r2SCAN meta-GGA predicts that CuFeCrSe4 in P4122 (remark: metallic, and in good metals electrons carry most of the heat) has a Pugh's ratio B/G of 2.43, a speed of longitudinal sound waves of 4.43 km s⁻¹, a S-wave velocity V_S of 2.28 km s⁻¹, a v_m of 2.56 km s⁻¹, a characteristic Debye temperature Θ of 283 K and a minimum lattice thermal conductivity of 0.69 W/mK.

r2SCAN meta-GGA gives GdNi4Si in Cmmm (remark: metallic, and in good metals electrons carry most of the heat) a Pugh's ratio B/G of 2.22, a speed of longitudinal sound waves of 5.54 km s⁻¹, a S-wave velocity V_S of 2.94 km s⁻¹, a v_m of 3.29 km s⁻¹, a characteristic Debye temperature Θ of 412 K and a minimum lattice thermal conductivity of 1.1 W/mK.

r2SCAN+rVV10 predicts that BaTeS3 in Pnma has a Pugh's ratio B/G of 1.83, a speed of longitudinal sound waves of 3.57 km s⁻¹, a S-wave velocity V_S of 2.01 km s⁻¹, a v_m of 2.24 km s⁻¹, a characteristic Debye temperature Θ of 219 K and a minimum lattice thermal conductivity of 0.46 W/mK.

r2SCAN meta-GGA predicts that Na5Zr2F13 in C2/m has a Pugh's ratio B/G of 2.18, a speed of longitudinal sound waves of 4.92 km s⁻¹, a S-wave velocity V_S of 2.62 km s⁻¹, a v_m of 2.93 km s⁻¹, a characteristic Debye temperature Θ of 369 K and a minimum lattice thermal conductivity of 1.0 W/mK.

r2SCAN meta-GGA gives Ni4RhPd4 in I4/mmm (remark: metallic, and in good metals electrons carry most of the heat) a Pugh's ratio B/G of 2.66, a speed of longitudinal sound waves of 5.23 km s⁻¹, a S-wave velocity V_S of 2.62 km s⁻¹, a v_m of 2.94 km s⁻¹, a characteristic Debye temperature Θ of 371 K and a minimum lattice thermal conductivity of 1.0 W/mK.

r2SCAN meta-GGA gives Ti5VIr2 in P-4m2 (remark: metallic, and in good metals electrons carry most of the heat) a Pugh's ratio B/G of 3.56, a speed of longitudinal sound waves of 5.24 km s⁻¹, a S-wave velocity V_S of 2.37 km s⁻¹, a v_m of 2.67 km s⁻¹, a characteristic Debye temperature Θ of 321 K and a minimum lattice thermal conductivity of 0.90 W/mK.

r2SCAN meta-GGA gives Y2Cu2SnGe in P3m1 (remark: metallic, and in good metals electrons carry most of the heat) a Pugh's ratio B/G of 1.57, a speed of longitudinal sound waves of 4.93 km s⁻¹, a S-wave velocity V_S of 2.89 km s⁻¹, a v_m of 3.21 km s⁻¹, a characteristic Debye temperature Θ of 351 K and a minimum lattice thermal conductivity of 0.81 W/mK.

r2SCAN meta-GGA predicts that Ca8AuIn2 in C2/m (remark: metallic, and in good metals electrons carry most of the heat) has a Pugh's ratio B/G of 1.71, a speed of longitudinal sound waves of 3.80 km s⁻¹, a S-wave velocity V_S of 2.18 km s⁻¹, a v_m of 2.42 km s⁻¹, a characteristic Debye temperature Θ of 226 K and a minimum lattice thermal conductivity of 0.45 W/mK.

r2SCAN+U gives Sr6CoRu2O12 in C2/m a Pugh's ratio B/G of 1.90, a speed of longitudinal sound waves of 6.16 km s⁻¹, a S-wave velocity V_S of 3.43 km s⁻¹, a v_m of 3.82 km s⁻¹, a characteristic Debye temperature Θ of 474 K and a minimum lattice thermal conductivity of 1.3 W/mK.

r2SCAN+rVV10 predicts that SnN2F4 in P-1 has a Pugh's ratio B/G of 1.94, a speed of longitudinal sound waves of 3.05 km s⁻¹, a S-wave velocity V_S of 1.68 km s⁻¹, a v_m of 1.88 km s⁻¹, a characteristic Debye temperature Θ of 223 K and a minimum lattice thermal conductivity of 0.57 W/mK.

r2SCAN+U gives BiMgFe2O6 in R3 a Pugh's ratio B/G of 2.22, a speed of longitudinal sound waves of 6.28 km s⁻¹, a S-wave velocity V_S of 3.33 km s⁻¹, a v_m of 3.72 km s⁻¹, a characteristic Debye temperature Θ of 494 K and a minimum lattice thermal conductivity of 1.4 W/mK.

r2SCAN meta-GGA predicts that Y3Ga4Ge2 in C2/m (remark: metallic, and in good metals electrons carry most of the heat) has a Pugh's ratio B/G of 1.41, a speed of longitudinal sound waves of 4.97 km s⁻¹, a S-wave velocity V_S of 3.00 km s⁻¹, a v_m of 3.32 km s⁻¹, a characteristic Debye temperature Θ of 359 K and a minimum lattice thermal conductivity of 0.81 W/mK.